{"formula": "beta-silicon nitride", "sg": "No. 176", "case": "pair made of a Ge substitutional on Si and a C substitutional on N (Ge_Si–C_N), q = +1, N site (3 × Si, 1.73 Å)", "xc": "r2SCAN meta-GGA", "remark": "such values missed their lab check", "initial-state ΔE_B(N 1s), defective minus perfect crystal, for a single atom 2.2 Å from the defect centre (lower signed value of 2 site types there) [eV]": 0.44, "initial-state N 1s core-level binding energy shift relative to the pristine crystal for an atom 2.2 Å from the defect center (higher value of 2 inequivalent site types at that distance) [eV]": 3.34, "initial-state N 1s core-level binding energy shift relative to the pristine crystal for an atom 2.3 Å from the defect center [eV]": 0.39, "initial-state Si 2p core-level shift (CLS) in binding energy vs. pristine bulk, mean over 2 atoms 2.4 Å from the defect centre [eV]": 0.40, "initial-state N 1s core-level binding energy shift relative to the pristine crystal for an atom 2.5 Å from the defect center [eV]": 0.69, "initial-state Si 2p core-level binding energy shift relative to the pristine crystal for an atom 2.7 Å from the defect center [eV]": 0.90}
{"formula": "wurtzite gallium nitride", "sg": "No. 186", "case": "pair made of an interstitial H atom and a P substitutional on N (H_i–P_N), charge state -1", "xc": "r2SCAN meta-GGA", "remark": "such values missed their lab check", "initial-state N 1s core-level binding energy shift relative to the pristine crystal for an atom 2.0 Å from the defect center [eV]": -0.69, "initial-state N 1s core-level shift (CLS) in binding energy vs. pristine bulk, mean over 2 atoms 2.1 Å from the defect centre [eV]": -0.88, "initial-state ΔE_B(N 1s), defective minus perfect crystal, for a single atom 3.7 Å from the defect centre (lower signed value of 2 site types there) [eV]": -0.64, "mean N 1s BE shift vs. defect-free bulk in the initial-state approximation (2 atoms 3.7 Å from the defect centre, higher-valued of 2 groups at this distance) [eV]": -0.47}